{"compound": "methylated a-SiO2 (SiOCH model) with 2.8 Si-CH3 and 1.4 OH per nm²", "system": "tricarbonyl(trimethylenemethane)ruthenium adsorbed on a full inhibitor layer of (dimethylamino)dimethyl(octyl)silane (bound by SiMe2(nOct)(NMe2) + H* → SiC10H23* + C2H7N; 0.7 per nm²), A = 1.45 nm², P = 10 Pa", "method": "transition-state theory on rev-vdW-DF2//r2SCAN+rVV10", "remark": "not checked against measurements; one patch of a glass that a learned potential made; the slab may have a lower form; with estimated vibrations", "common logarithm of the fraction of sites occupied by the intact molecule at equilibrium at 250 °C, disregarding reactions": -9.7}